Calculated properties

Formula	Symmetry	System	Method	Remark	Result
Fe4Ir	I4/m	+1.2% (100) biaxial strain	GGA-PBEsol	doubtful	E_strained − E_unstrained 3.158 meV per atom
Ti4CuAl	P4/mmm	+1.5% (110) biaxial strain	MACE-MPA-0 (machine-learned potential)	-	E_strained − E_unstrained 2.409 meV per atom; mean in-plane stress σ∥ (positive = tensile) 1.538 GPa
ordered In0.4Ga0.6As0.4Sb0.6	R3m	-0.8% (0001) biaxial strain	GGA-PBEsol	-	E_strained − E_unstrained 1.374 meV per atom; mean in-plane stress σ∥ (positive = tensile) -0.908 GPa
beta-MoSi2	P6222	+3% uniaxial deformation along [0001]	GGA-PBEsol	-	E_strained − E_unstrained 12.76 meV per atom; uniaxial stress σ (positive in tension) 10.02 GPa
Rb2MoOCl5	I4mm	+2% biaxial strain in the (110) plane	SevenNet-l3i5 (machine-learned potential)	-	E_strained − E_unstrained 1.074 meV per atom; mean in-plane stress σ∥ (positive = tensile) 0.277 GPa
ordered ZrTa1.5Nb0.5N	P4mm	(001) plane strained biaxially by +1.6%, remaining dimensions unchanged	PET-OMat-S (machine-learned potential)	-	E_strained − E_unstrained 9.584 meV per atom; mean in-plane stress σ∥ (positive = tensile) 5.978 GPa
Pb2SiGe2	Cm	+1% uniaxial deformation along [100]	PET-MAD-S 1.6 (machine-learned potential)	-	E_strained − E_unstrained 0.564 meV per atom; uniaxial stress σ (positive in tension) 0.635 GPa
Ta7Mo	I4/mmm	+1.5% (001) biaxial strain	r²SCAN	doubtful	E_strained − E_unstrained 5.215 meV per atom
Zn2GeO4	R-3	-3% uniaxial strain along [0001], other dimensions held	GGA-PBEsol	-	E_strained − E_unstrained 8.245 meV per atom; uniaxial stress σ (positive in tension) -6.675 GPa
face-centered cubic Au	-	+2.4% uniaxial deformation along [110], cell otherwise fixed	MS1	doubtful: the k-mesh, or the interpolation on it, may be too coarse	E_strained − E_unstrained 4.150 meV per atom; uniaxial stress σ (positive in tension) 3.323 GPa
Y3GaO6	Cmc21	+2% biaxial strain in the (001) plane, other dimensions held	PET-MAD-S 1.6 (machine-learned potential)	-	E_strained − E_unstrained 10.11 meV per atom; mean in-plane stress σ∥ (positive = tensile) 5.774 GPa
ordered Mg0.25Hg0.75S	R3m	-1% uniaxial deformation along [1-100]	r²SCAN	-	E_strained − E_unstrained 0.366 meV per atom; uniaxial stress σ (positive in tension) -0.451 GPa
TiNbSi4	C2/m	(001) plane strained biaxially by +3%, remaining dimensions unchanged	MACE-MPA-0 (machine-learned potential)	-	E_strained − E_unstrained 27.04 meV per atom; mean in-plane stress σ∥ (positive = tensile) 9.320 GPa
La3TaS7	Cmcm	+3% biaxial strain in the (001) plane	GGA-PBEsol	-	E_strained − E_unstrained 17.02 meV per atom; mean in-plane stress σ∥ (positive = tensile) 3.983 GPa
anatase (TiO2)	-	[001]–[110] shear strain: +0.75%	MACE-MPA-0 (machine-learned potential)	-	E_strained − E_unstrained 0.110 meV per atom; shear stress σs 0.404 GPa
OsRuRh8	P2/m	-2% biaxial strain in the (100) plane	PET-OMAD-S (machine-learned potential)	-	E_strained − E_unstrained 22.81 meV per atom; mean in-plane stress σ∥ (positive = tensile) -14.35 GPa
NaAg3HfTe4	P-43m	+2.4% uniaxial deformation along [001]	SevenNet-0 (machine-learned potential)	-	E_strained − E_unstrained 0.925 meV per atom; uniaxial stress σ (positive in tension) 0.377 GPa
C3H12AlN	R3m	+3.6% biaxial strain in the (11-20) plane, other dimensions held	PET-OMat-S+D3(BJ) (machine-learned potential)	-	E_strained − E_unstrained 1.280 meV per atom; mean in-plane stress σ∥ (positive = tensile) 0.486 GPa
metacinnabar (HgS)	-	+1.5% (001) biaxial strain	GGA-PBEsol	-	E_strained − E_unstrained 1.348 meV per atom; mean in-plane stress σ∥ (positive = tensile) 0.591 GPa
InGaZnO4	R3m	+1.5% (11-20) biaxial strain	r²SCAN	-	E_strained − E_unstrained 4.035 meV per atom; mean in-plane stress σ∥ (positive = tensile) 3.845 GPa
Hg3SeTe2	I-4m2	[100]–[001] shear strain: +2.4%	GGA-PBEsol	-	E_strained − E_unstrained 1.155 meV per atom; shear stress σs 0.477 GPa
CuScSeTe	R3m	-4.5% uniaxial deformation along [11-20], cell otherwise fixed	r²SCAN	-	E_strained − E_unstrained 15.46 meV per atom; uniaxial stress σ (positive in tension) -3.986 GPa
rock-salt InP	-	-1% (001) biaxial strain	PET-MAD-S 1.6 (machine-learned potential)	-	E_strained − E_unstrained 2.403 meV per atom; mean in-plane stress σ∥ (positive = tensile) -1.893 GPa
Bi2Se3	P31c	+2% (10-10) biaxial strain	PET-MAD-S 1.6 (machine-learned potential)	-	E_strained − E_unstrained 2.977 meV per atom; mean in-plane stress σ∥ (positive = tensile) 0.705 GPa